Relaxed structures from a DFT study of atomic I adsorbed on Si-terminated PtSi(011) (axes b < a < c) precovered with 5.1 F per nm²

They can include metastable forms and reference structures, such as a clean host or a free molecule. Learned potentials proposed many of the starting structures, and made any amorphous part.

A slab (F8IPt48Si48), relaxed in rev-vdW-DF2 with the first 48 atoms held:
105
Lattice="13.2958 0 0 -5.9615 11.8844 0 0 0 22.5" pbc="T T F"
Si 6.135 1.099 6
Si 12.101 1.52 6
Si 1.321 4.07 6
Si 7.286 4.491 6
Si -3.494 7.041 6
Si 2.472 7.462 6
Si 4.988 10.012 6
Si -2.342 10.433 6
Pt 3.877 0.831 6.859
Pt 8.06 2.352 6.859
Pt -0.938 3.802 6.859
Pt 3.245 5.323 6.859
Pt 7.544 6.773 6.859
Pt -1.569 8.294 6.859
Pt 2.729 9.744 6.859
Pt 6.912 11.265 6.859
Pt 10.164 0.376 7.21
Pt 1.167 1.826 7.21
Pt 5.35 3.347 7.21
Pt 9.648 4.797 7.21
Pt 0.535 6.318 7.21
Pt 4.834 7.768 7.21
Pt -4.279 9.289 7.21
Pt 0.019 10.739 7.21
Si 7.906 0.108 8.069
Si 10.422 2.658 8.069
Si 3.091 3.079 8.069
Si 5.607 5.629 8.069
Si -1.723 6.051 8.069
Si 0.793 8.601 8.069
Si 6.758 9.022 8.069
Si -4.021 11.572 8.069
Si 4.608 0.151 9.099
Si 7.124 2.701 9.099
Si -0.206 3.122 9.099
Si 2.31 5.672 9.099
Si 8.275 6.093 9.099
Si -2.505 8.643 9.099
Si 3.461 9.065 9.099
Si 5.977 11.615 9.099
Pt 0.567 0.984 9.958
Pt 4.866 2.433 9.958
Pt 9.049 3.955 9.958
Pt 0.051 5.405 9.958
Pt 4.234 6.926 9.958
Pt 8.533 8.376 9.958
Pt -0.58 9.897 9.958
Pt 3.719 11.347 9.958
Pt 11.17 1.944 10.243
Pt 6.938 0.464 10.265
Pt 2.114 3.433 10.296
Pt 6.36 4.93 10.273
Pt -2.679 6.394 10.271
Pt 1.552 7.899 10.275
Pt 5.788 9.383 10.27
Pt -3.268 10.881 10.267
Si 2.824 1.306 11.12
Si 8.926 1.653 11.065
Si -1.95 4.241 11.125
Si 4.118 4.617 11.07
Si 6.514 7.243 11.077
Si -0.69 7.582 11.066
Si 1.712 10.208 11.079
Si 7.778 10.568 11.077
Si -0.44 1.229 12.287
Si 5.532 1.623 12.275
Si 8.021 4.193 12.276
Si 0.719 4.621 12.293
Si 3.215 7.161 12.298
Si 9.167 7.557 12.265
Si -1.58 10.132 12.266
Si 4.386 10.543 12.296
Pt 10.498 0.987 13.02
Pt -3.935 9.856 13.01
Pt 5.689 3.933 13.069
Pt 9.991 5.386 13.069
Pt 0.868 6.925 13.074
Pt -1.824 7.866 13.125
Pt 5.208 8.344 13.077
Pt 0.405 11.307 13.066
Pt 3.597 0.398 13.17
Pt 7.828 1.906 13.165
Pt 1.577 2.37 13.177
Pt 3.029 4.873 13.163
Pt 7.222 6.368 13.17
Pt 2.432 9.346 13.178
Pt 6.692 10.825 13.185
Pt -1.238 3.465 13.285
Si 1.359 0.041 14.143
Si 3.848 2.702 14.104
Si 9.748 3.152 14.092
Si -1.069 5.793 14.137
Si 4.975 6.1 14.108
Si 7.462 8.666 14.1
Si 0.15 9.072 14.096
Si 2.649 11.647 14.094
F 4.06 2.556 15.687
I 0.068 2.829 15.679
F 9.524 3.228 15.678
F -0.969 5.881 15.735
F 4.697 6.226 15.682
F 7.727 8.501 15.672
F -0.135 9.207 15.667
F 2.916 11.496 15.668
F -4.634 11.786 15.742

A slab (F8IPt48Si48), relaxed in rev-vdW-DF2 with the first 48 atoms held:
105
Lattice="13.2958 0 0 -5.9615 11.8844 0 0 0 22.5" pbc="T T F"
Si 6.135 1.099 6
Si 12.101 1.52 6
Si 1.321 4.07 6
Si 7.286 4.491 6
Si -3.494 7.041 6
Si 2.472 7.462 6
Si 4.988 10.012 6
Si -2.342 10.433 6
Pt 3.877 0.831 6.859
Pt 8.06 2.352 6.859
Pt -0.938 3.802 6.859
Pt 3.245 5.323 6.859
Pt 7.544 6.773 6.859
Pt -1.569 8.294 6.859
Pt 2.729 9.744 6.859
Pt 6.912 11.265 6.859
Pt 10.164 0.376 7.21
Pt 1.167 1.826 7.21
Pt 5.35 3.347 7.21
Pt 9.648 4.797 7.21
Pt 0.535 6.318 7.21
Pt 4.834 7.768 7.21
Pt -4.279 9.289 7.21
Pt 0.019 10.739 7.21
Si 7.906 0.108 8.069
Si 10.422 2.658 8.069
Si 3.091 3.079 8.069
Si 5.607 5.629 8.069
Si -1.723 6.051 8.069
Si 0.793 8.601 8.069
Si 6.758 9.022 8.069
Si -4.021 11.572 8.069
Si 4.608 0.151 9.099
Si 7.124 2.701 9.099
Si -0.206 3.122 9.099
Si 2.31 5.672 9.099
Si 8.275 6.093 9.099
Si -2.505 8.643 9.099
Si 3.461 9.065 9.099
Si 5.977 11.615 9.099
Pt 0.567 0.984 9.958
Pt 4.866 2.433 9.958
Pt 9.049 3.955 9.958
Pt 0.051 5.405 9.958
Pt 4.234 6.926 9.958
Pt 8.533 8.376 9.958
Pt -0.58 9.897 9.958
Pt 3.719 11.347 9.958
Pt 6.356 4.917 10.244
Pt -3.271 10.876 10.219
Pt 6.935 0.468 10.268
Pt 11.177 1.954 10.268
Pt 2.123 3.437 10.263
Pt -2.703 6.418 10.253
Pt 1.538 7.889 10.26
Pt 5.812 9.381 10.323
Si 2.844 1.288 11.074
Si 8.934 1.642 11.078
Si -1.97 4.276 11.068
Si 4.117 4.611 11.088
Si 6.587 7.231 11.103
Si -0.714 7.584 11.063
Si 1.706 10.205 11.066
Si 7.822 10.516 11.146
Si 4.366 10.527 12.248
Si -0.463 1.167 12.29
Si 5.524 1.601 12.275
Si 8.011 4.16 12.278
Si 0.706 4.556 12.288
Si 3.179 7.124 12.277
Si -1.585 10.108 12.29
Si 9.09 7.624 12.484
Pt 5.655 3.887 13.04
Pt 10.015 5.349 13.039
Pt 0.85 6.875 13.041
Pt 5.175 8.286 13.03
Pt -3.875 9.929 12.966
Pt 10.476 0.94 13.059
Pt 1.521 2.344 13.069
Pt -1.255 3.361 13.144
Pt 7.239 6.268 13.129
Pt -1.818 7.805 13.149
Pt 2.41 9.316 13.146
Pt 0.393 11.284 13.067
Pt 3.588 0.431 13.156
Pt 7.819 1.879 13.163
Pt 3 4.849 13.175
Pt 6.674 10.811 13.228
Si 1.312 0.058 14.119
Si 3.776 2.692 14.093
Si 9.773 3.118 14.084
Si -1.041 5.661 14.072
Si 5.003 6.071 14.087
Si 0.135 9.029 14.085
Si 2.631 11.614 14.095
Si 6.202 9.278 14.972
F 1.211 0.221 15.715
F 4.011 2.519 15.671
F 9.529 3.25 15.664
F -0.829 5.502 15.654
F 7.348 8.466 15.736
F -0.093 9.151 15.668
F 2.829 11.454 15.677
F 5.189 9.697 16.131
I 4.421 6.136 16.472

A slab (F8IPt48Si48), relaxed in rev-vdW-DF2 with the first 48 atoms held:
105
Lattice="13.2958 0 0 -5.9615 11.8844 0 0 0 22.5" pbc="T T F"
Si 6.135 1.099 6
Si 12.101 1.52 6
Si 1.321 4.07 6
Si 7.286 4.491 6
Si -3.494 7.041 6
Si 2.472 7.462 6
Si 4.988 10.012 6
Si -2.342 10.433 6
Pt 3.877 0.831 6.859
Pt 8.06 2.352 6.859
Pt -0.938 3.802 6.859
Pt 3.245 5.323 6.859
Pt 7.544 6.773 6.859
Pt -1.569 8.294 6.859
Pt 2.729 9.744 6.859
Pt 6.912 11.265 6.859
Pt 10.164 0.376 7.21
Pt 1.167 1.826 7.21
Pt 5.35 3.347 7.21
Pt 9.648 4.797 7.21
Pt 0.535 6.318 7.21
Pt 4.834 7.768 7.21
Pt -4.279 9.289 7.21
Pt 0.019 10.739 7.21
Si 7.906 0.108 8.069
Si 10.422 2.658 8.069
Si 3.091 3.079 8.069
Si 5.607 5.629 8.069
Si -1.723 6.051 8.069
Si 0.793 8.601 8.069
Si 6.758 9.022 8.069
Si -4.021 11.572 8.069
Si 4.608 0.151 9.099
Si 7.124 2.701 9.099
Si -0.206 3.122 9.099
Si 2.31 5.672 9.099
Si 8.275 6.093 9.099
Si -2.505 8.643 9.099
Si 3.461 9.065 9.099
Si 5.977 11.615 9.099
Pt 0.567 0.984 9.958
Pt 4.866 2.433 9.958
Pt 9.049 3.955 9.958
Pt 0.051 5.405 9.958
Pt 4.234 6.926 9.958
Pt 8.533 8.376 9.958
Pt -0.58 9.897 9.958
Pt 3.719 11.347 9.958
Pt 6.355 4.934 10.22
Pt -3.274 10.859 10.241
Pt 6.926 0.476 10.254
Pt 11.168 1.947 10.263
Pt 2.142 3.443 10.319
Pt -2.693 6.409 10.261
Pt 1.55 7.896 10.27
Pt 5.792 9.382 10.268
Si 2.913 1.293 11.091
Si 8.917 1.642 11.063
Si -1.957 4.262 11.077
Si 6.51 7.231 11.077
Si -0.692 7.578 11.077
Si 1.699 10.218 11.068
Si 7.786 10.555 11.08
Si 4.149 4.578 11.151
Si -0.495 1.188 12.282
Si 8.038 4.17 12.286
Si 0.699 4.587 12.26
Si 3.202 7.106 12.297
Si 9.184 7.549 12.275
Si -1.612 10.098 12.277
Si 4.37 10.505 12.289
Si 5.431 1.683 12.461
Pt 1.515 2.337 13.025
Pt 5.753 3.992 12.965
Pt 10.016 5.344 13.047
Pt -3.972 9.838 13.045
Pt 0.392 11.292 13.035
Pt 3.578 0.321 13.105
Pt 10.478 0.937 13.054
Pt 7.811 1.866 13.145
Pt 0.851 6.883 13.069
Pt 5.183 8.29 13.075
Pt 2.415 9.307 13.146
Pt -1.254 3.379 13.168
Pt 3.006 4.857 13.242
Pt 7.25 6.38 13.162
Pt -1.812 7.823 13.154
Pt 6.667 10.793 13.167
Si 1.34 0.125 14.06
Si 9.754 3.096 14.083
Si -1.045 5.683 14.123
Si 4.978 6.006 14.123
Si 7.437 8.647 14.1
Si 0.144 9.064 14.08
Si 2.623 11.607 14.078
Si 2.69 3.217 14.933
F 1.125 0.239 15.649
F 3.917 2.416 15.579
F 9.506 3.228 15.662
F 4.873 6.16 15.719
F 7.681 8.488 15.677
F -0.107 9.202 15.659
F 2.828 11.446 15.66
F 1.759 3.49 16.2
I -0.886 5.525 16.55
